diffusion of F atoms along the Σ5 (310) symmetric tilt grain boundary ([001] tilt axis) in bcc Mo was studied in DFT-r2SCAN (remark: this method missed its lab check), where its F interstitial migration barrier along [001] equals 0.74 eV and its F interstitial migration barrier along [1-30] equals 0.83 eV.